Calculated properties

formula, case, functional, remark, shortest distance from the molecule's Mo to an inhibitor's O [Å], height of the precursor's Mo above the undisturbed layer's top heavy atom [Å], net Bader charge of the adsorbed molecule [e]
bare Pt(111) surface, "MoO2Cl2 adsorbed on a full inhibitor layer of butanal (bound by butanal → C4H7O* + ½ H2; 5.4 per nm²), less one molecule per cell,, 1.67 nm² cell", r²SCAN+rVV10, it binds more strongly between the inhibitors; the reference layer relaxed to a lower form, 2.16, -1.0, -0.15